{"compound": "Si: the Si(001) surface with 1 B and 1 C added, structure 60cc3f", "method": "PBEsol", "energy relative to the initial configuration [eV]": 0.00}